Simulation summary

Crystal; Space group; Case; Functional; Result
YSc2Rh3; P4/mmm, tetragonal; -; r2SCAN meta-GGA; electronic density of states near the Fermi level (within about 0.4 eV) 0.411 states/eV per atom
Ca2Pt4Al3Si; P-4m2, tetragonal; -; TM; electronic density of states near the Fermi level (within about 0.4 eV) 0.471 states/eV per atom
trigonal BaSi2; P-3m1, trigonal; neutral gold at an interstitial site, supercell size: 27 atoms; HSE06 hybrid DFT; electronic density of states near the Fermi level (within about 0.4 eV) 0.215 states/eV per atom
Zr3Pt4; R-3; -; DFT (PBEsol); electronic density of states near the Fermi level (within about 0.4 eV) 0.653 states/eV per atom
Mn2TiCrTe6; R3, rhombohedral; tin substituting for manganese (next to 6 Te and 1 Ti), 1 of 8 replaced; r2SCAN meta-GGA; "electronic density of states near the Fermi level (within about 0.4 eV) 0.455 states/eV per atom; spin polarization near E_F 7.56 %; net spin magnetic moment per cell 7.227 μB; max. atomic spin moment m_s 4.313 μB"
ScPtPd2; P4/mmm, tetragonal; neutral palladium antisite on the scandium site, supercell size: 32 atoms; r2SCAN meta-GGA; electronic density of states near the Fermi level (within about 0.4 eV) 0.761 states/eV per atom
NiSi; Pmmn, orthorhombic; -; N12; electronic density of states near the Fermi level (within about 0.4 eV) 0.296 states/eV per atom
HfTa5N6; P-3m1, trigonal; neutral nitrogen vacancy (site 1 of 3), supercell size: 48 atoms; HSE06 hybrid DFT; electronic density of states near the Fermi level (within about 0.4 eV) 0.247 states/eV per atom